Calculated properties

Calculations on chalcopyrite cadmium silicon arsenide (ε$_{biax}$ = +1% in the (100) plane) with HISS (remark: without LO-TO splitting) yield a top optical phonon of 406 cm-1. Calculations on tetragonal TiSnO$_4$ (I4$_1$/amd, no. 141) (at the lattice parameters of HfSnO$_4$) with DFT-r2SCAN yield a calculated smallest direct gap of 2.863 eV. Calculations on MgCdO2 (Pmmn) with DFT-r2SCAN yield a hole mass (harmonic mean over directions) of 1.287 m_e. With MACE-MPA-0 (machine-learned potential), we obtain for tetragonal LaTi$_2$Al$_4$ (I4/mmm, no. 139) a lowest optical phonon at the zone centre (negative if imaginary) of 100.5 cm⁻¹. Calculations on orthorhombic ordered Ba$_{0.5}$Sr$_{0.5}$PtGe$_3$ (Amm2, no. 38) with PET-OMat-S (machine-learned potential) yield an energy of formation of -0.63 eV/atom. With DFT-HSE06, we obtain for tetragonal ordered Ir$_2$Ge$_{0.5}$Si$_{0.5}$ (P4/mmm, no. 123) (remark: without LO-TO splitting) a top optical phonon of 397 cm-1. With DFT-r2SCAN, we obtain for rhombohedral ordered In$_{0.125}$Ga$_{0.375}$Al$_{0.5}$N (R3m, no. 160) a volume of 11.4 Å³/atom. With DFT-PBEsol, we obtain for In2GaP3 (P3m1) (-1.5% biaxial strain in the (0001) plane) an energy relative to the unstrained cell of 5.136 meV/atom and a mean in-plane stress, positive in tension of -2.312 GPa. Calculations on monoclinic Ba$_2$CN$_2$BrI (Cm, no. 8) with DFT-r2SCAN yield a static permittivity of 8.5. With DFT-PBEsol, we obtain for ZnHg3Se4 (Amm2) (remark: without LO-TO splitting) a top optical phonon of 189 cm-1. With PET-MAD-S 1.6+D3(BJ) (machine-learned potential), we obtain for trigonal CsK$_2$F$_3$ (P-3m1, no. 164) a lowest optical phonon at the zone centre (negative if imaginary) of 62.44 cm⁻¹. With DFT-PBEsol, we obtain for tetragonal KMg$_4$SbBi$_2$ (P4/mmm, no. 123) (remark: doubtful) a static permittivity of 19.8. Calculations on hexagonal CsZnP (P-6m2, no. 187) with DFT-r2SCAN yield a volume of 28.2 Å³/atom. Calculations on Cd2MnI6 (P-31m) with DFT-r2SCAN yield a largest spin moment on one atom of 4.473 μB. Calculations on monoclinic Ta$_3$W$_2$Mo (P2/m, no. 10) with DFT-PBEsol (remark: without LO-TO splitting) yield a top optical phonon of 225 cm-1. Calculations on CaLa2ZrO6 (R3) (on the lattice of SrLa2ZrO6) with DFT-PBEsol yield a static permittivity of 23.5.